DFT results

DFT (r2SCAN) run on Heusler Pd2ZrAl in Fm-3m (remark: not checked against measurements; the phonons aren't converged; the lattice has imaginary phonons at 295 K in one or more functionals) finished: ρ₀ × λ, isotropic constant electron mean free path = 11.1 ×10⁻¹⁶ Ω m²